First-principles data

| Crystal | Space group | System | Functional | Remark | Equilibrium activation energy of diffusion by Ir vacancies, from its most stable site (Ir-rich) [eV] | Equilibrium activation energy of diffusion by Ir vacancies, from its most stable site (O-rich) [eV] |
|---|---|---|---|---|---|---|
| iridium dioxide (IrO2) | P42/mnm | manganese impurity atoms dissolved, chemical-potential range limited by precipitation of the pure elements or by vacancies forming spontaneously, without other compounds as competing phases | RPBE on r2SCAN geometries | the same calculation in r2SCAN missed its lab check; this route is in doubt | 5.94 | 4.12 |